DFT results

- α-quartz silica in #154, aluminum on the silicon site adjacent to tin on the silicon site, charge 0, C1 symmetry, local vibrational mode: the only one, mostly of atoms other than the defect's Al, in a phonon gap: r2SCAN (remark: its lab check passed, but had no case like this) harmonic frequency ω 1012 cm^-1, harmonic LVM frequency with one ¹⁶O located 1.74 Å from the defect Al replaced by ¹⁸O 974 cm^-1